Simulation summary

According to r2SCAN, the (211) facet of C15 CaPt2 has a γ_surf of 1.46 J/m^2. At the optB86b-vdW level, Si2S [Cmcm] shows a cell volume per atom of 21.3 Å^3/atom. According to DD-r²SCANH with spin-orbit coupling, CuPN2 [I-42d] has a theoretical bandgap energy of 3.54 eV. At the r2SCAN level, K2AuGa [R3m] shows a polarization contrast in reflectance at 633 nm of 14 points, a mean imaginary relative permittivity ε″ due to interband transitions in the 800–2500 nm range of 5.7, a volume-normalized absorption cross-section of a small spherical particle in water, averaged over λ = 700–1350 nm of 24.6 μm² per μm³ and a volume-normalized absorption cross-section of a small spherical particle in water, averaged over λ = 400–700 nm of 43.7 μm² per μm³.